First-principles data

r2SCAN on PBEsol geometries predicts that chemical (antisite) disorder in Ni3Al (trinickel aluminide) (space group Pm-3m, cubic) (chemical long-range order 0.49 (1 ordered, 0 random), spin-polarized from a ferromagnetic start) (remark: any ferromagnetism of this host is weak, and may not be real; this functional tends to overestimate metals' moments) has a mean absolute local magnetic moment of 0.22 μ_B and a largest local magnetic moment magnitude of 0.81 μ_B.
LDA on PBEsol geometries gives random substitution of titanium by chromium in TiSi2 (titanium disilicide) (space group Fddd, orthorhombic) (starting from ferromagnetic order, with defects on 36% of titanium positions, or 11.9 out of 100 sites in the crystal) a mean absolute local magnetic moment of 0.00 μ_B and a largest local magnetic moment magnitude of 0.01 μ_B.
PBEsol predicts that randomly placed Si atoms on Co sites in Co2Si (space group Pnma) (3.1 per 100 lattice sites, or 5% of the Co sites, begun with parallel moments) (remark: any ferromagnetism of this host is weak, and may not be real) has a mean absolute local magnetic moment of 0.14 μ_B and a largest local magnetic moment magnitude of 0.48 μ_B.
r2SCAN on PBEsol geometries predicts that random substitution of aluminum by titanium in Al3Ti (titanium trialuminide) (space group I4/mmm, tetragonal) (D022 structure, 6.2 per 100 lattice sites (8% of the Al sites), ferromagnetic starting moments) (remark: this functional tends to overestimate metals' moments; relaxed without spin) has a mean absolute local magnetic moment of 0.04 μ_B and a largest local magnetic moment magnitude of 0.55 μ_B.
PBEsol gives random substitution of ruthenium by cobalt in Ru (ruthenium) (space group P63/mmc, hexagonal) (defect-to-lattice-site ratio 3.1:100, initial spin moments aligned parallel) a mean absolute local magnetic moment of 0.00 μ_B and a largest local magnetic moment magnitude of 0.37 μ_B.